DFT results

According to rev-vdW-DF2, Sc2SeTe2 (space group R-3m, no. 166) has an atomic volume of 27.0 Å^3/atom.